Simulation summary

[r2SCAN] indium gallium aluminum antimonide (InGaAl2Sb4) (#1), ordered, space group Cm, 54% unlike pairs: configurational energy relative to the ordered Cm structure containing 46% unlike pairs = 1.516 meV/atom